Q: What does DFT-PBEsol give for TiO2 [Fd-3m]?
A: The density is 1.826 g/cm³, the mean distance to the nearest neighbour is 1.807 Å, the lattice constant a is 8.344 Å and the mean distance from the Ti site to its 4 nearest neighbours is 1.807 Å.
Measurements on TiO2 (phase not stated) find a density of 4.25 g/cm³ (theoretical density).

Task: estimate the DFT-PBEsol result for MoSn<sub>2</sub>O<sub>6</sub> [P4<sub>2</sub>/mnm, no. 136].
Answer: density of states within about 0.4 eV of the Fermi level 0.355 states/eV per atom, spin polarisation near the Fermi level 20.15 % and largest spin moment on one atom 0.674 μB

Task: estimate the r²SCAN+D3(BJ) result for YbOCl [R-3m, no. 166] (uniaxial strain ε = -1% along [11-20]) (remark: 4f levels left out).
Answer: energy relative to the unstrained cell 0.792 meV/atom and uniaxial stress, positive in tension -1.316 GPa

Task: estimate the MACE-MPA-0 (machine-learned potential) result for HfZr<sub>3</sub>O<sub>8</sub> [C222, no. 21].
Answer: lowest optical phonon at the zone centre (negative if imaginary) 103.7 cm⁻¹